Computed values

According to r2SCAN on r2SCAN+rVV10 geometries, an I atom (in I3Si; bonded to Si, and to Hf of the surface) of reacted SiI4 (split into I3Si (on Hf and O) and I (on Hf)) on hydroxylated (-111) face of monoclinic-phase HfO2 bearing 2.3 terminal and 2.3 bridging OH groups per square nanometer (surface concentration Γ = 0.76 nm⁻²) (remark: other products may be lower) has a ground-state q_Bader(I) of -0.49 e, a Q_Bader of I (final state, incl. core-hole charge) of 0.09 e and an adsorbate's uptake of Bader electrons in response to core ionisation (overstates the charge transfer) of 0.19.

At the DFT-r2SCAN level, I bound to the Os vacancy in AlOs in #221 (I coordination: 8 Al + 6 Os) shows a q_Bader(I) of -0.67 e and a QTAIM atomic basin volume of I of 22.1 Å^3.